Cl$_3$RbSr(100) surface (#62), 7.9 Å film; SOGGA; electron affinity: 2.09 eV
VCu2 (I4/mmm), (110) surface, 8.8 Å film; HSE06; density of states within about 0.2 eV of the Fermi energy: 0.612 states/eV per atom
AuGe$_5$Y$_8$ (#82); r2SCAN; length of lattice vector a: 8.825 Å; c-axis lattice parameter: 8.909 Å
In$_2$S$_2$Se (#166), isolated sheet, 1 layer; rVV10; calculated energy band gap: 0.56 eV
AlGa$_4$PSb$_4$(100) surface (#44), 6.4 Å film; HSE06; calculated direct band gap: 0.668 eV
Y6PAs5 (C2/m), neutral As vacancy (site 2 of 3), 36-atom cell, from the pure elements; HSE06 (remark: doubtful: it includes the strain energy of another functional's geometry); formation enthalpy: 3.51 eV
TiSn3S3Se5 (Pm); rVV10; isotropic shear modulus μ (Hill approximation): 15.78 GPa; modulus of elasticity (Hill average): 41.16 GPa; Poisson's ratio from the Hill-averaged bulk and shear moduli: 0.304
BiPd$_2$(110) surface (#36), 10.1 Å film; MS-B86bl; workfunction: 4.13 eV
PdAuIn2 (P-3m1), (10-10) surface, 10.9 Å film; r2SCAN; mean nearest-neighbour distance: 2.709 Å; separation of the film's two opposite outermost atomic planes: 9.244 Å; minimum nearest-neighbour distance: 2.665 Å
MoS$_3$TeW (#6); TASK (remark: doubtful); electron effective mass m*: 0.66 m_e
BaIn$_2$Y (#123), neutral vacancy on the barium sublattice, 32-atom cell; PBEsol; density of states within about 0.4 eV of the Fermi energy: 0.667 states/eV per atom
CdHgSSe(11-20) surface (#156), 8.5 Å film; PBEsol+D3(BJ); electron affinity: 4.55 eV